Calculated properties

* single Nb adatom on TiN(111) with 1 ML of O occupying the sites of the next N layer: r2SCAN+rVV10 (remark: an idealized termination) closest O separation at the diffusion saddle point (lowest-barrier hop) 1.99 Å, zTS − z_top(clean) for the lowest-barrier hop 1.35 Å, Bader partial charge at the lowest-barrier hop's transition state 1.45 e, Hirshfeld spin moment (absolute value) of the diffusing adatom at the top of the lowest hopping barrier 2.30 Bohr magnetons
* one Ag adatom on adsorbate-free wurtzite ZnO(10-10): r2SCAN+rVV10 (remark: the program warned about an electronic state) closest O separation at the diffusion saddle point (lowest-barrier hop) 2.42 Å, zTS − z_top(clean) for the lowest-barrier hop 1.47 Å, Bader partial charge at the lowest-barrier hop's transition state 0.21 e, Hirshfeld spin moment (absolute value) of the diffusing adatom at the top of the lowest hopping barrier 0.44 Bohr magnetons